{"compound": "CsCu2IBr2", "space_group": "#63", "method": "r²SCAN", "net magnetic moment μ [μB/atom]": 0.00}
{"compound": "CrPSe2S", "space_group": "Fdd2", "method": "PBE", "net magnetic moment μ [μB/atom]": 0.60}
{"compound": "UPt2Sn2", "space_group": "#129", "method": "r²SCAN", "net magnetic moment μ [μB/atom]": 0.00}
{"compound": "BaCaBe4P4", "space_group": "#65", "method": "r²SCAN", "net magnetic moment μ [μB/atom]": 0.00}
{"compound": "Sc5VC4F4", "space_group": "P3m1", "method": "r²SCAN+rVV10", "net magnetic moment μ [μB/atom]": 0.00}
{"compound": "arsenic tritelluride", "space_group": "#14", "method": "r²SCAN+rVV10", "net magnetic moment μ [μB/atom]": 0.00}
{"compound": "DyIr3B2", "space_group": "#191", "method": "PBE", "remark": "4f moments left out", "net magnetic moment μ [μB/atom]": 0.00}
{"compound": "Sm3Lu3MoTe2", "space_group": "#189", "method": "r²SCAN", "remark": "4f moments left out", "net magnetic moment μ [μB/atom]": 0.00}
{"compound": "Tl2CdHfSe4", "space_group": "#121", "method": "r²SCAN+rVV10", "net magnetic moment μ [μB/atom]": 0.00}
{"compound": "KNaCrO4", "space_group": "#147", "method": "r²SCAN", "net magnetic moment μ [μB/atom]": 0.00}
{"compound": "AuPH", "space_group": "#166", "method": "r²SCAN", "net magnetic moment μ [μB/atom]": 0.00}
{"compound": "ScMn2P2", "space_group": "#139", "method": "r²SCAN", "net magnetic moment μ [μB/atom]": 0.90}
{"compound": "BeAl2Sb2Te", "space_group": "#44", "method": "HSEsol", "net magnetic moment μ [μB/atom]": 0.00}
{"compound": "Gd2Rh6B", "space_group": "#225", "method": "r²SCAN", "net magnetic moment μ [μB/atom]": 1.57}
{"compound": "TaVP", "space_group": "#62", "method": "r²SCAN", "net magnetic moment μ [μB/atom]": 0.00}
{"compound": "NiScO3", "space_group": "Cmcm", "method": "r²SCAN+U", "net magnetic moment μ [μB/atom]": 0.00}
{"compound": "SrLaCoO4", "space_group": "#2", "method": "r²SCAN+U", "net magnetic moment μ [μB/atom]": 0.00}
{"compound": "lithium cesium sulfate", "space_group": "#33", "method": "r²SCAN0", "net magnetic moment μ [μB/atom]": 0.00}
{"compound": "Cs2PoBr6", "space_group": "#225", "method": "r²SCAN+rVV10", "net magnetic moment μ [μB/atom]": 0.00}
{"compound": "hafnia", "space_group": "#142", "method": "r²SCANh", "net magnetic moment μ [μB/atom]": 0.00}
{"compound": "PtZn2In", "space_group": "#63", "method": "r²SCAN", "net magnetic moment μ [μB/atom]": 0.00}
{"compound": "Fe2CoSn3", "space_group": "#65", "method": "PBE", "net magnetic moment μ [μB/atom]": 0.00}
{"compound": "Na2LaBiTe4", "space_group": "C2/m", "method": "HSE06+D3", "net magnetic moment μ [μB/atom]": 0.00}
{"compound": "Eu2CuBe3Ge4", "space_group": "P-4m2", "method": "r²SCAN", "net magnetic moment μ [μB/atom]": 0.00}